Calculated properties

[HSE06+D3(BJ)] BiSbAlS₄Cl in Cm, monoclinic: speed of sound (shear waves, polycrystal) = 2.386 km/s, elastic Debye temperature θ_D = 285.9 K
[SevenNet-0 (machine-learned potential)] Cd2Mg3ZnTe6 in P1: speed of sound (shear waves, polycrystal) = 1.577 km/s, elastic Debye temperature θ_D = 162.8 K